Simulation summary

trigonal rubidium thallium tin fluoride RbTlSnF<sub>6</sub>(11-20) surface (P3m1), 12.4 Å film
functional: PBE
⟨d<sub>NN</sub>⟩: 2.183 Å
extent of the slab's atomic coordinates along the surface normal: 11.85 Å
closest atom–atom distance: 1.959 Å

orthorhombic intermetallic FeCoNi(010) surface (Imm2), 3.5 Å film
functional: PBEsol
⟨d<sub>NN</sub>⟩: 2.382 Å
extent of the slab's atomic coordinates along the surface normal: 1.660 Å
closest atom–atom distance: 2.378 Å

trigonal HgMg<sub>3</sub>S<sub>2</sub>Te<sub>2</sub>(11-20) surface (P3m1), 6.5 Å film
functional: PBEsol
⟨d<sub>NN</sub>⟩: 2.506 Å
extent of the slab's atomic coordinates along the surface normal: 5.136 Å
closest atom–atom distance: 2.364 Å

Ge2Sc2Se2Te3 (Cm), (010) surface, 5.7 Å film
functional: PBEsol
⟨d<sub>NN</sub>⟩: 2.658 Å
extent of the slab's atomic coordinates along the surface normal: 3.633 Å
closest atom–atom distance: 2.531 Å